Simulation summary

Formula & System & Functional & Remark & Result \\
\hline
gaseous RhF2(OH) & name: difluoro(hydroxo)rhodium & PBE0-D3(BJ)//ωB97X-D3(BJ) & not checked against measurements & VIE 10.77 eV; EA_vert 2.44 eV; electron affinity E(optimized neutral) − E(optimized anion) 2.90 eV; anion vertical detachment energy 3.39 eV \\
gaseous SiFBrI2 & name: bromofluorodiiodosilane & PBE0-D3(BJ)//ωB97X-D3(BJ) & - & VIE 9.52 eV; IE_ad 9.39 eV \\
gaseous Ti(NH2)(NMe2) & name: amido(dimethylamido)titanium & B2GP-PLYP-D3(BJ)//ωB97X-D3(BJ) & not checked against measurements; a structure keeps a stray imaginary mode & VIE 6.03 eV; IE_ad 5.96 eV; EA_vert 0.13 eV \\
gaseous Cu(acac)(N2) & name: (acetylacetonato)(dinitrogen)copper & ωB97M-V//ωB97X-D3(BJ) & not checked against measurements & VIE 8.15 eV; IE_ad 7.75 eV \\
gaseous AlF3(C2H4) & name: (ethylene)trifluoroaluminium & CCSD(T)//ωB97X-D3(BJ) & not checked against measurements & VIE 12.74 eV; IE_ad (cation made up of loosely associated fragments) 10.71 eV; adiabatic electron affinity EA_ad (anion undergoes rearrangement) 1.34 eV; vertical detachment energy of the isomerized anion 2.68 eV \\
gaseous SiHI2 & name: diiodosilyl radical & ωB97M-V//ωB97X-D3(BJ) & not checked against measurements & VIE 8.15 eV; EA_vert 1.96 eV; electron affinity E(optimized neutral) − E(optimized anion) 2.88 eV; anion vertical detachment energy 3.38 eV \\
gaseous SiH(NHMe) & name: hydrido(methylamido)silicon & B2GP-PLYP-D3(BJ)//ωB97X-D3(BJ) & not checked against measurements & VIE 8.55 eV; IE_ad 8.12 eV \\
gaseous GeH2I & name: iodogermyl radical & r²SCAN-D4//ωB97X-D3(BJ) & not checked against measurements & VIE 8.50 eV; IE_ad 7.80 eV; electron affinity E(optimized neutral) − E(optimized anion) 2.44 eV \\